Calculated properties

At the r²SCAN+rVV10 with HSE06 band edges level, a Ba₂ZrO₄ (110)/CaCd₂Sb₂ (101̄1) junction shows a VBO (Ba₂ZrO₄ relative to CaCd₂Sb₂) of -3.60 eV and a CBO (Ba₂ZrO₄ relative to CaCd₂Sb₂) of 0.433 eV.